Computed values

When Ba2ZrSnO6 (Fm-3m) is calculated with DFT (PBE), the formation energy from the elements is -2.79 eV atom⁻¹.
When Br1 P1 Tl2 (P4/mmm, no. 123) is calculated with DFT (PBEsol), the formation energy from the elements is -0.04 eV atom⁻¹.
We ran PET-MAD-S 1.6 (machine-learned potential) on Mo1 Si2 V1 (Pmmm, no. 47) and found that its formation energy from the elements is -0.16 eV atom⁻¹.
When Ca4BiAs (I4mm) is calculated with PBE+D3, the formation energy from the elements is -0.88 eV atom⁻¹.
We ran DFT (PBE) on K3SbSe4 (R3c) and found that its formation energy from the elements is -0.86 eV atom⁻¹.
We ran rev-vdW-DF2 on Cd3 Hg1 S2 Te2 (P3m1, no. 156) and found that its formation energy from the elements is -0.45 eV atom⁻¹.
When Ag2 Br3 (R-3c, no. 167) is calculated with PBE+SOC (remark: doubtful: it includes the strain energy of another functional's geometry), the formation energy from the elements is -0.42 eV atom⁻¹.
When ordered ZnS0.75Se0.25 (Cmmm, no. 65) is calculated with PET-OMat-S (machine-learned potential), the formation energy from the elements is -0.46 eV atom⁻¹.
When Cd1 Pb1 S2 (P4/mmm, no. 123) is calculated with rVV10, the formation energy from the elements is -0.60 eV atom⁻¹.
When CoGe2 (P-3m1) is calculated with DFT (PBE), the formation energy from the elements is 0.04 eV atom⁻¹.
As measured, MnTe (P63/mmc) has a formation enthalpy of -109.2 kJ/mol (hexagonal, 298 K). When alpha-manganese telluride is calculated with DFT (PBEsol), the formation energy from the elements is -0.06 eV atom⁻¹.
When zinc germanium nitride (P3m1, no. 156) is calculated with DFT (r2SCAN) (remark: doubtful: it includes the strain energy of another functional's geometry), the formation energy from the elements is -0.11 eV atom⁻¹.
We ran PET-OMat-S (machine-learned potential) on Ge2 S2 Se1 Te1 (P3m1, no. 156) (remark: doubtful: it includes the strain energy of another functional's geometry) and found that its formation energy from the elements is -0.08 eV atom⁻¹.
When Ca2 F6 Pb1 (P-3m1, no. 164) is calculated with DFT (PBE), the formation energy from the elements is -3.55 eV atom⁻¹.
When Ge3N4 (phase not stated) is measured, the formation enthalpy is -61.9 kJ/mol (298 K). We ran DFT (PBE) on germanium nitride (P31c, no. 159) and found that its formation energy from the elements is 0.00 eV atom⁻¹.
When Re2 Se7 Te1 W2 (P3m1, no. 156) is calculated with PBE+D3(BJ), the formation energy from the elements is -0.25 eV atom⁻¹.